transition-state theory on HSE06-D3(BJ)//r2SCAN+rVV10 predicts that the reaction O-Mg(C5H5)* + H2 → O-MgH* + CpH (co-reactant's ligand exchange; following O-H* + MgCp2 → O-Mg(C5H5)* + CpH; the grafted Mg is bonded to one O and one OH of the surface) on α-cristobalite SiO2(101) with 4.9 single silanols per nm² (1.63 nm² cell) (remark: r2SCAN+rVV10 missed its lab check on barriers; the products lie above the transition state) has a log10(r/s⁻¹) per free site from the gas at 1 Torr and 100 °C of -11.0, a log10(r/s⁻¹) per free site from the gas at 1 Torr and 200 °C of -7.9, a log10(r/s⁻¹) per free site from the gas at 1 Torr and 300 °C of -5.9 and a log10(r/s⁻¹) per free site from the gas at 1 Torr and 400 °C of -4.5.